Computed values

Task: estimate the r²SCAN+rVV10 result for the (0001) surface of AgSb2Se6 (P-31m).
Answer: work function 5.57 eV

Task: estimate the r²SCAN result for a (0001) slab of Ho3Pt2 (R-3).
Answer: work function 3.36 eV